Computed values

r²SCAN run on hexagonal Pd2BiTe [P-6m2] finished: ρ_calc = 10.28 g/cc, energy above the lowest-energy combination of other phases = -1 meV/atom, cohesive energy = 3.54 eV/atom, N(E_F) = 0.47 per eV per atom
r²SCAN run on tetragonal Bi2CuO4 [P4/ncc] finished: ρ_calc = 8.58 g/cc, energy above the lowest-energy combination of other phases = -25 meV/atom, cohesive energy = 3.99 eV/atom [experiment: density 8.56 g/cm³]
r2SCAN+rVV10 run on tennantite (Cu12As4S13) finished: ρ_calc = 4.78 g/cc, cohesive energy = 3.80 eV/atom, N(E_F) = 0.594 per eV per atom [experiment: density 4.642 g/cm³ (tetrahedrite, 298 K, X-ray diffraction)]
r2SCAN+rVV10 run on β-Al2Te3 finished: ρ_calc = 4.36 g/cc, energy above the lowest-energy combination of other phases = -19 meV/atom, cohesive energy = 3.53 eV/atom [experiment: Al2Te3 (disordered-vacancy wurtzite type, P63mc): density 4.54 g/cm³; Al2Te3 (phase not stated): cohesive energy 3.36 eV per atom (heats of formation)]
r²SCAN run on monoclinic BaSr7Rh8Te8O48 [C2] finished: ρ_calc = 5.44 g/cc, energy above the lowest-energy combination of other phases = 11 meV/atom, cohesive energy = 4.57 eV/atom
r2SCANh run on DyFeO3 [Pnma] finished: ρ_calc = 7.96 g/cc, energy above the lowest-energy combination of other phases = -11 meV/atom [experiment: density 7.82 g/cm³ (perovskite, from unit-cell volume)]
r²SCAN run on hexagonal ScCuSn [P63mc] finished: ρ_calc = 6.59 g/cc, energy above the lowest-energy combination of other phases = 18 meV/atom, cohesive energy = 4.32 eV/atom, N(E_F) = 0.15 per eV per atom
r2SCAN+rVV10 run on orthorhombic AgSbS [Pnma], non-spin-polarized finished: ρ_calc = 5.45 g/cc, cohesive energy = 3.12 eV/atom
r²SCAN run on rhombohedral ScTiCN [R3m] finished: ρ_calc = 4.57 g/cc, energy above the lowest-energy combination of other phases = 140 meV/atom, cohesive energy = 6.71 eV/atom, N(E_F) = 0.09 per eV per atom
r²SCAN run on ScGaN2 [P3m1] finished: ρ_calc = 5.06 g/cc, energy above the lowest-energy combination of other phases = 191 meV/atom, cohesive energy = 5.34 eV/atom
r²SCAN run on rhombohedral Bi6PuO12 [R-3] finished: ρ_calc = 9.16 g/cc, energy above the lowest-energy combination of other phases = 29 meV/atom, cohesive energy = 4.26 eV/atom
r2SCAN+rVV10 run on monoclinic Hg5Br2 [C2/m] finished: ρ_calc = 9.85 g/cc, energy above the lowest-energy combination of other phases = 57 meV/atom, cohesive energy = 1.18 eV/atom, N(E_F) = 0.06 per eV per atom
r2SCAN+U run on triclinic Ca12Fe4Al4Zr7GeSi4O48 [P1] finished: ρ_calc = 4.10 g/cc, energy above the lowest-energy combination of other phases = 9 meV/atom
r²SCAN run on trigonal TbRh3Sn2 [P-3m1] finished: ρ_calc = 10.75 g/cc, energy above the lowest-energy combination of other phases = 69 meV/atom, N(E_F) = 0.63 per eV per atom
r2SCAN+rVV10 run on orthorhombic Y4SiC2 [Cmcm] finished: ρ_calc = 4.77 g/cc, energy above the lowest-energy combination of other phases = 32 meV/atom, cohesive energy = 5.94 eV/atom, N(E_F) = 0.29 per eV per atom
r²SCAN run on orthorhombic Mn5Os3 [Amm2], non-spin-polarized finished: ρ_calc = 14.78 g/cc, cohesive energy = 4.77 eV/atom, N(E_F) = 0.999 per eV per atom
r²SCAN run on orthorhombic Th2Se5 [Pbcn] finished: ρ_calc = 8.24 g/cc, energy above the lowest-energy combination of other phases = 0 meV/atom, cohesive energy = 5.28 eV/atom [experiment: ThSe2.5 (alloy, tetragonal): density 8.21 g/cm³ (pycnometric)]
r2SCANh run on monoclinic In31RhTe16S32 [Cm] finished: ρ_calc = 4.34 g/cc, energy above the lowest-energy combination of other phases = 47 meV/atom
r²SCAN run on cubic NaMg31Ge16 [I-43m] finished: ρ_calc = 3.10 g/cc, energy above the lowest-energy combination of other phases = 8 meV/atom, cohesive energy = 2.76 eV/atom, N(E_F) = 0.17 per eV per atom
r²SCAN run on YMg5Pd6 [P2/m] finished: ρ_calc = 7.01 g/cc, energy above the lowest-energy combination of other phases = 25 meV/atom, cohesive energy = 3.84 eV/atom, N(E_F) = 0.41 per eV per atom
r2SCAN+rVV10 run on tetragonal La4Bi3Te [I4/mmm] finished: ρ_calc = 7.62 g/cc, energy above the lowest-energy combination of other phases = -1 meV/atom, cohesive energy = 4.85 eV/atom, N(E_F) = 0.30 per eV per atom
GGA-PBEsol run on Ta5Ga3 [I4/mcm] finished: ρ_calc = 14.16 g/cc, energy above the lowest-energy combination of other phases = 10 meV/atom, N(E_F) = 0.56 per eV per atom
r²SCAN run on Zr16GaSi7 [I422] finished: ρ_calc = 6.12 g/cc, energy above the lowest-energy combination of other phases = 0 meV/atom, cohesive energy = 6.06 eV/atom, N(E_F) = 0.49 per eV per atom
r²SCAN run on rhombohedral BaIr [R-3m] finished: ρ_calc = 7.46 g/cc, energy above the lowest-energy combination of other phases = 9 meV/atom, cohesive energy = 4.89 eV/atom, N(E_F) = 0.68 per eV per atom